DFT results

With PBE0-D3(BJ), we obtain for the gas-phase reaction ZnF2 + NH3 → ZnF(NH2) + HF (remark: not checked against measurements; the saddle lies below the separated products; the reactants first form a complex; the barrier from the reactants' complex may be much higher) an apparent enthalpy barrier of the single step at 298 K, relative to infinitely separated reactants of -17.4 kJ mol⁻¹ and a ΔS‡ (298 K, 1 bar), one step, relative to separated reactants of -129 J/(mol K).
With PBEsol (partly with r²SCAN force constants) + T-matrix and Boltzmann transport, we obtain for the point defect Au_{Al} in wurtzite AlN in P6_3mc, No. 186 (charge +1, 3 unpaired electrons, no free-carrier scattering, 1e20 defects/cm³) (remark: the same calculation in r2SCAN missed its lab check on dopants that give free carriers; the defect's scattering is probably a little low; leaves out scattering by the defect's spin or reorientation; from a small supercell, whose images affect the defect strongly) a ⟨τph-def⁻¹⟩ at 2 THz of 390 ns⁻¹, a ⟨τph-def⁻¹⟩ at 3 THz of 63 ns⁻¹, a ⟨τph-def⁻¹⟩ at 4 THz of 36 ns⁻¹, a ⟨τph-def⁻¹⟩ at 6 THz of 56 ns⁻¹, a ⟨τph-def⁻¹⟩ at 8 THz of 100 ns⁻¹ and a ⟨τph-def⁻¹⟩ at 12 THz of 140 ns⁻¹.
Calculations on the point defect B_{Si} in sinoite (Si2N2O) (charge -1, C1 symmetry, local vibrational mode: the 3rd highest of 3, in a phonon gap) with RPBE at r²SCAN's lattice (remark: its lab check passed, but had no case like this; may lie within the host's longitudinal optical band) yield a vibrational frequency in the harmonic approximation of 780 cm-1.
Calculations on F_{i}–Au_{Si} in diamond cubic Si in Fd-3m, No. 227 (charge 0, spin 1, about Cs symmetry, nucleus: F with 1 Si at 1.62 Å, part of the defect, 3.01 Å from the atom with the most spin) with hybrid DFT (HSE06) (remark: the ground state is unsure) yield a local spin population from Voronoi analysis of 0.026 electrons and an atomic p spin population ρp (PAW sphere) of 0.005 electrons.
Calculations on conversion of the ring species cyclo[CCHCH(O)CHCHCH]* to cyclo[CCCH(O)CHCHCH]* with release of H* onto Ru(10-15) with RPBE//rev-vdW-DF2 yield an Ea from the adsorbed reactant of 0.35 eV.
With r²SCAN+rVV10//rev-vdW-DF2, we obtain for Si3H8 adsorbed on Si-terminated C49-TiSi2(021) (axes a < c < b) (remark: the same calculation in rev-vdW-DF2 missed its lab check; an adsorbate has partly split) a chemisorption or physisorption energy (negative if bound) of -1.10 eV and a formation energy referenced to gas-phase SiH4 and H2 of -0.91 eV.
Calculations on the pre-reactive complex for the silylation reaction ScCl3 + SiH4 → Sc(SiH3)Cl2 + HCl in the gas phase (singlet) with ωB97X-D3(BJ) yield a H-Cl bond distance (bond that forms during the reaction) of 3.18 angstrom and a Mayer bond index of the H-Cl bond that the reaction creates of 0.00.
Calculations on the tetragonal (P42/nmc) phase of ZrO2 doped with Ba on 3.12% of cation sites, with 1.56% of the O sites vacant for charge compensation (clamped to the polar phase's (001) plane at +1% biaxial strain, in its own lowest orientation, one quasi-random Zr31BaO63 cell) with DFT (PBEsol) (remark: not checked against measurements; the tetragonal cell is distorted, and is tetragonal only on average) yield a smallest pseudocubic lattice constant of 5.091 angstrom, a length of the middle pseudocubic axis of 5.103 angstrom and a longest pseudocubic lattice constant of 5.329 angstrom.
Calculations on Ge-alloyed polar Pca2₁ Hf0.5Zr0.5O2 with Ge on 6.25% of cation sites (clamped to the polar phase's (001) plane at -1% biaxial strain, in its own lowest orientation, one quasi-random Hf15Zr15Ge2O64 cell) with DFT (PBEsol) (remark: not checked against measurements) yield a smallest pseudocubic lattice constant of 4.964 angstrom, a length of the middle pseudocubic axis of 5.077 angstrom and a longest pseudocubic lattice constant of 5.214 angstrom.
Calculations on gaseous Ru(acac)2(CO)2 (10 Pa in 100 Pa of N2, acac: acetylacetonate) with unimolecular rate theory on CCSD(T)//PBE0-D3(BJ) (remark: the same calculation in ωB97M-V missed its lab check on main-group rates) yield a log k upper limit (base 10, k in s⁻¹) for total one-step unimolecular decomposition at 100 °C of -5.3, a log k upper limit (base 10, k in s⁻¹) for total one-step unimolecular decomposition at 200 °C of -0.4, a log k upper limit (base 10, k in s⁻¹) for total one-step unimolecular decomposition at 300 °C of 2.8, a log k upper limit (base 10, k in s⁻¹) for total one-step unimolecular decomposition at 400 °C of 5.1 and a temperature where the upper bound to the summed rate of one-step unimolecular decomposition pathways equals 0.01 s⁻¹ of 160 °C.
Calculations on an ordered monolayer of the thiol C10H5F17S (R-SH → RS* + ½ H2, R = 1H,1H,2H,2H-perfluorodecyl) on pristine Ta(110) (2.61 molecules per nm², 1 per cell) with r²SCAN+rVV10 on rev-vdW-DF2 geometries (remark: not checked against measurements) yield a ΔE_rxn per molecule (vs uncoated surface + gas, negative if favourable) of -4.01 eV and a work function of the unfunctionalized surface of 5.02 eV.
Calculations on an O atom (bonded to 2 In and 1 Ga at 1.79 to 2.16 Å) in amorphous oxide with a metal composition of In:Ga:Zn = 4:2:3 (defect-free, quenched sample 1) with HSE06 on r²SCAN geometries (remark: such values missed their lab check; a learned potential made the glass; the sign means little, as η is near 1) yield an electric quadrupole coupling constant C_Q of the O-17 nucleus of -3.41 MHz.
Calculations on P at the coincidence interface of Ir(111) with N-terminated TiN(111) (substituting for Ir 0.7 Å from the interface plane, one solute atom per 1.02 nm², matched at 16:13 surface cells, rotated by 13.9°, TiN strained by 0.8% and 0.8%) with DFT (r2SCAN) (remark: not checked against measurements; an idealized interface, with no sites tried inside the TiN; the solute relaxes over 1 Å off that site) yield an E_seg relative to a substitutional site in bulk Ir (negative if bound) of -2.34 eV.
Calculations on Mo(C6H6)(CO)3* dissociation into Mo(C6H6)(CO)2* and CO* on O-precovered Mo(110) (11.4 O/nm²) (1.75 nm² cell) with r²SCAN+rVV10//rev-vdW-DF2 (remark: this method puts whole depositions too far uphill; the layer rearranges into a higher form than its reference, and a lower one may exist; the layer has a lower arrangement that the search missed) yield an energy of reaction with all species adsorbed separately of -1.19 eV.
With r²SCAN+rVV10//rev-vdW-DF2, we obtain for RhH(PF3)(ads) on Rh(111) (remark: the same calculation in rev-vdW-DF2 missed its lab check; a ligand is bound by another atom than usual; the slab's lower magnetic state isn't used) a ΔE_form (ref. Rh(s), HF(g), PH3(g), H2(g)) of -2.87 eV.
Calculations on the reaction O-H* + Mo(NtBu)2(NMe2)2 → O-Mo(NtBu)2(NMe2)* + HNMe2 (Mo(NtBu)2(NMe2)2 = bis(tert-butylimido)bis(dimethylamido)molybdenum) at a full inhibitor layer of butylphosphonic acid (bound by BuPO3H2 + OH* → PC4H10O3* + H2O; 3.4 per nm²) on non-crystalline SiO2 with 4.1 surface OH groups per square nanometer (1.45 nm² cell) with ωB97M-V//r²SCAN+rVV10 (remark: not checked against measurements; from a constrained structure, not a true saddle; one patch of a glass that a learned potential made; the slab has a lower form) yield a transition-state energy relative to the separated reactants of 3.39 eV and a barrier height measured from the adsorbed state of 4.47 eV.
With RPBE on rescaled r²SCAN geometries, we obtain for an unsupported 1.17-nm-thick nanosheet with (001) faces, made of tetragonal MoSi2 in I4/mmm, No. 139 (9 atomic layers, both faces Si-terminated and cut 1.29 Å above the next Mo layer) an electronic density of states at the Fermi energy, N(EF) of 0.201 states/(eV atom).
Calculations on the gas-phase dissociative electron attachment e⁻ + MeCH=NH → CH3CNH + H⁻ (parent molecule: ethanimine) with ωB97M-V//ωB97X-D3(BJ) (remark: not checked against measurements) yield a thermochemical threshold Eth(0 K) of 3.28 eV.
With r²SCAN ΔSCF on r²SCAN+rVV10 geometries, we obtain for a surface Ti atom (bonded to 5 N, and to Cl of the adsorbate; level with the adsorbate-free surface's top heavy atom; one of 4 alike) beside intact adsorbed MoCl5 on clean TiN(100) surface (coverage 0.86 per nm²) (remark: its lab check passed, but had no case like this; may be in another magnetic state) an initial-state Ti 2p3/2 chemical shift referenced to the substrate signal of 0.40 eV.
With detailed balance with unit sticking on rev-vdW-DF2, we obtain for Hacac adsorbed on Al/Ir-terminated IrAl(110) (Hacac: acetylacetone (enol)) (remark: this method missed its lab check on binding energies) a log10 of the desorption rate constant in s⁻¹ at 200 °C of 4.3, a log10 of the desorption rate constant in s⁻¹ at 300 °C of 7.0 and a log10 of the desorption rate constant in s⁻¹ at 400 °C of 8.8.
Calculations on the O atom (of those within 4 Å) whose 1s level changes most at an O vacancy (charge 0) in a-InZnO (In:Zn = 1:3) with HSE06 on r²SCAN geometries (remark: such values missed their lab check; a learned potential made the glass; most sites may ionize in a larger cell; some sites aren't minima in HSE06; some sites include a lasting rearrangement of the glass) yield a size of the quadrupole coupling C_Q of ¹⁷O (mean over the 3 sites where it's bonded to 4 Zn) of 2.38 MHz.
With RPBE, we obtain for Ni_5 on clean distorted-cubic TaN(100) (lowest form found, unreacted with the surface) (remark: the same calculation in r2SCAN+rVV10 missed its lab check; a soft, vacancy-free slab, unlike the real crystal) a binding energy per atom relative to isolated adatoms (positive = bound) of 0.60 eV, an E_detach (one atom to an isolated adatom) of 0.89 eV, a ΔE per atom relative to bulk metal of 0.81 eV, an E_bind per atom, free-atom reference (positive = stable) of 3.33 eV and an energy required to break up into separate 3- and 2-atom clusters on the surface of 1.05 eV.
Calculations on a Zn atom (bonded to 4 O; to 5 O without the defect; 3.16 Å from the defect) at interstitial H (charge +1; as a hydroxyl; nearest metals Ga at 2.4 Å, Zn at 2.4 Å, Ga at 2.6 Å, In at 2.9 Å and Ga at 3.1 Å) in amorphous oxide with a metal composition of In:Ga:Zn = 1:3:6 with HSE06 on r²SCAN geometries (remark: such values missed their lab check; a learned potential made the glass) yield a ⁶⁷Zn quadrupole coupling C_Q (eQV_zz/h) of 31.4 MHz.
Calculations on O_i in a-In-Ga-Zn-O (In:Ga:Zn = 2:1:2) (at a site where it rests at charge 0 as a peroxide ion, with O bonded to Ga at 2.12 Å, In at 2.23 Å, and O bonded to Ga at 1.94 Å, Zn at 1.97 Å) with hybrid DFT (HSE06) (remark: a learned potential made the glass; not checked against measurements, and a related check on crystals missed; a single hole may be bound too weakly; one site in one model) yield an effective U of the defect of -0.85 eV.